Calculated properties

Crystal	Space group	Method	Result	measured
Ag44O15	P-42m	DFT-r2SCAN	density 7.98 g/cm³; energy above competing phases 31 meV/atom; cohesive energy 2.96 eV/atom; states at Fermi level 0.06 per eV per atom	-
delafossite CuAlO2	R-3m, No. 166	DFT-r2SCAN	density 5.14 g/cm³; energy above competing phases -27 meV/atom; cohesive energy 5.58 eV/atom	density = 5.104 g/cm³ (rhombohedral, X-ray)
Cs4Te (cesium telluride)	Pm-3m, No. 221	r2SCAN+rVV10	density 2.55 g/cm³; energy above competing phases 134 meV/atom; cohesive energy 1.74 eV/atom; states at Fermi level 0.37 per eV per atom	-
AuCu3-type YbTl3	-	DFT-r2SCAN	density 12.06 g/cm³; energy above competing phases -17 meV/atom; cohesive energy 2.36 eV/atom; states at Fermi level 0.65 per eV per atom	-